{"formula": "amorphous indium gallium zinc oxide with an atomic ratio of In:Ga:Zn = 1:1:4", "case": "Zn atom (bonded to 4 O; 2.81 Å from the defect) at an O vacancy holding one H (charge +1; as H on metal; the missing O was bonded to 1 In and 2 Zn; nearest metals Zn at 1.7 Å, Zn at 1.7 Å, Zn at 2.8 Å, In at 3.0 Å and In at 3.3 Å)", "xc": "LAK on r2SCAN geometries", "remark": "such values missed their lab check; a learned potential made the glass; includes a lasting rearrangement of the glass", "⁶⁷Zn C_Q [MHz]": -17.6}
{"formula": "ferroelectric LiTaO3", "sg": "R3c", "case": "Gd on Ta's site, in the growth that favours it most, with chemical potentials relative to the elements of -8.28 eV for Gd and -8.51 eV for Ta", "xc": "r2SCAN with HSE06 band edges + a polaron self-interaction correction", "remark": "the guest's 4f shell is frozen; not checked against measurements", "formation energy in the -1 charge state with the Fermi level at the valence band maximum [eV]": 5.95}
{"formula": "lone carbon adatom on monolayer WS2", "xc": "HSE06+D3(BJ)//r2SCAN+rVV10", "remark": "not checked against measurements", "adatom adsorption energy, E_ads = E(slab+atom) − E(slab) − E(atom) [eV]": -1.733}
{"formula": "amorphous indium gallium zinc oxide with an atomic ratio of In:Ga:Zn = 4:1:1", "case": "O atom (bonded to 2 In and 1 Ga; 3.09 Å from the defect) at an O vacancy (charge +2; the missing O was bonded to 2 In and 1 Zn; nearest metals In at 2.3 Å, Zn at 2.4 Å, In at 2.6 Å, Zn at 2.9 Å and In at 3.1 Å)", "xc": "HSE06 on r2SCAN geometries", "remark": "such values missed their lab check; a learned potential made the glass", "nuclear quadrupole coupling constant C_Q of ¹⁷O [MHz]": 5.10}
{"formula": "corundum (aluminum oxide)", "case": "La_Al-La_Al complex, charge +1, spin 1/2, about C1 symmetry, nucleus: Al with 6 O at 1.81 to 1.97 Å, 1.97 Å from the atom with the most spin", "xc": "PBEsol on HSE06 geometries", "Voronoi spin population of the atom [electrons]": 0.003}
{"formula": "bare (100)-oriented copper surface", "case": "ordered monolayer of the carboxylic acid C12H25NO2 (R-COOH → RCOO* + ½ H2, R = 11-aminoundecyl), 3.94 molecules per nm², 1 per cell", "xc": "BEEF-vdW on rev-vdW-DF2 geometries", "remark": "not checked against measurements", "ΔE_rxn per molecule (vs uncoated surface + gas, negative if favourable) [eV]": -1.33, "substrate workfunction (WF) before SAM deposition [eV]": 4.73}
{"formula": "tantalum monocarbide", "sg": "Fm-3m, #225", "case": "in shear on (111) along [11-2], other stresses relaxed", "xc": "RPBE", "remark": "the same calculation in r2SCAN missed its lab check; in r2SCAN an instability sets in before the peak", "τ_ideal (true shear stress, first peak) [GPa]": 53.2}
{"formula": "vanadium in place of an iridium atom in amorphous Ir45Ta55", "case": "mean over sites", "xc": "DFT-r2SCAN", "remark": "a learned potential made the glass", "net atomic charge of V from Bader analysis [e]": 0.85, "Bader region volume of the V atom [Å³]": 10.6, "magnetic moment of V [Bohr magnetons]": 0.6, "shortest V–X distance (X = any atom) [Å]": 2.52}